1. the reaction CH3CHCHN(CH3)CH3* → N(CH3)2* + CH3CHCH* on Ni/Si-terminated NiSi(010) (axes b < a < c): harmonic transition-state theory on RPBE//rev-vdW-DF2 log10 of the forward rate constant in s⁻¹ (200 °C) 7.2, log10 of the forward rate constant in s⁻¹ (300 °C) 8.4, log10 of the forward rate constant in s⁻¹ (400 °C) 9.3, log10 of the backward rate constant in s⁻¹ (300 °C, per site at unit coverages) 1.9, log10 of the reaction probability per collision from the gas (300 °C) -8.2
2. the reaction Hf(N(CH3)2)(NH2)* → Hf(NH2)* + N(CH3)2* on Hf/N-terminated HfN(100): harmonic transition-state theory on rev-vdW-DF2 (remark: this method missed its lab check on barriers) log10 of the forward rate constant in s⁻¹ (200 °C) -5.1, log10 of the forward rate constant in s⁻¹ (300 °C) -1.9, log10 of the forward rate constant in s⁻¹ (400 °C) 0.3, log10 of the backward rate constant in s⁻¹ (300 °C, per site at unit coverages) 7.8
3. SiH$_3$Cl* scission to SiH$_3$* + Cl* on Si-terminated PtSi (011) (axis convention b < a < c) precovered by 17.7 Pt nm⁻², 1.58 nm² cell: harmonic transition-state theory on rev-vdW-DF2 (remark: this method missed its lab check on clean surfaces' barriers; an adsorbed state may be short-lived; it may split as it lands; the path may rise further; only an estimate, as no saddle converged; further bonds break past the saddle) log10 of the forward rate constant in s⁻¹ (200 °C) 12.4, log10 of the forward rate constant in s⁻¹ (300 °C) 12.3, log10 of the forward rate constant in s⁻¹ (400 °C) 12.3
4. elementary step ZrCl$_4$(ads) + H(ads) → ZrCl$_3$(ads) + HCl(ads) on D023-ZrAl$_3$(110) (Al termination): harmonic transition-state theory on rev-vdW-DF2 (remark: this method missed its lab check on barriers) log10 of the forward rate constant in s⁻¹ (200 °C, per site at unit coverages) -11.4, log10 of the forward rate constant in s⁻¹ (300 °C, per site at unit coverages) -6.8, log10 of the forward rate constant in s⁻¹ (400 °C, per site at unit coverages) -3.6, log10 of the backward rate constant in s⁻¹ (300 °C, per site at unit coverages) 11.3